DFT results

At the r2SCAN on r2SCAN+rVV10 geometries level, intact adsorbed NH3 on monoclinic HfO2 with a fluorinated (001) face carrying bridging fluorine at an areal density of 7.6 nm⁻² (adsorbed at an areal density of 0.95/nm²) (remark: one of several forms of this termination; the surface is metastable, as it has a lower form) shows a change in the vacuum energy level from the adsorbate-free to the adsorbate-covered surface of -0.82 eV. At the r2SCAN on r2SCAN+rVV10 geometries level, intact adsorbed Nb(OEt)5 on hydroxylated α-Al2O3(0001), with 15.3 bridging OH per nm² (coverage 0.73 per nm²) shows a change in the vacuum energy level from the adsorbate-free to the adsorbate-covered surface of -0.08 eV. At the r2SCAN on r2SCAN+rVV10 geometries level, intact adsorbed EtOH on bare Si(111), with adatoms and rest atoms (2×2) (adsorbed at an areal density of 0.65/nm²) (remark: the real surface's full reconstruction is left out) shows a change in the vacuum energy level from the adsorbate-free to the adsorbate-covered surface of -1.01 eV. At the r2SCAN on r2SCAN+rVV10 geometries level, intact adsorbed dicobalt hexacarbonyl tert-butylacetylene on silanol-terminated SiO2 (α-cristobalite, (101) face) with 4.9 single ≡Si–OH sites per nm² (adsorbed at an areal density of 0.61/nm²) shows a change in the vacuum energy level from the adsorbate-free to the adsorbate-covered surface of -0.05 eV. According to r2SCAN on r2SCAN+rVV10 geometries, intact adsorbed ZrCp(NMe2)3 on clean (0001) surface of β-Si3N4 (adsorbed at an areal density of 0.67/nm²) (remark: the surface is metastable, as it has a lower form; partly dissociated, with a bond stretched by over 18%) has a change in the vacuum energy level from the adsorbate-free to the adsorbate-covered surface of -0.62 eV. According to r2SCAN on r2SCAN+rVV10 geometries, reacted Sn(NMe2)4 (split into C4H12N2Sn (on Al and N), C2H6N (on Al and N) and C2H6N (on Al)) on clean AlN(10-10) (adsorbed at an areal density of 0.59/nm²) (remark: other products may be lower) has a change in the vacuum energy level from the adsorbate-free to the adsorbate-covered surface of -0.45 eV. According to r2SCAN on r2SCAN+rVV10 geometries, intact adsorbed pyridine on bare (101) surface of anatase TiO2 (adsorbed at an areal density of 0.86/nm²) has a change in the vacuum energy level from the adsorbate-free to the adsorbate-covered surface of -1.20 eV. According to r2SCAN on r2SCAN+rVV10 geometries, intact adsorbed H2O2 on clean InP(110) (adsorbed at an areal density of 0.68/nm²) (remark: at best metastable, as a reacted form is lower) has a change in the vacuum energy level from the adsorbate-free to the adsorbate-covered surface of 0.15 eV. At the r2SCAN on r2SCAN+rVV10 geometries level, reacted HF (split into F (on Si) and H (on C)) on bare 4H-SiC(11-20) (coverage 0.93 per nm²) (remark: other products may be lower) shows a change in the vacuum energy level from the adsorbate-free to the adsorbate-covered surface of 0.05 eV.